With TPSS, we obtain for Mo (Im-3m) a N(E) within ~0.4 eV of E_F of 0.662 states/eV per atom.
Calculations on La₄PTeSe₂ (P2/m) with DFT-PBEsol yield a V/N of 28.5 Å3/atom.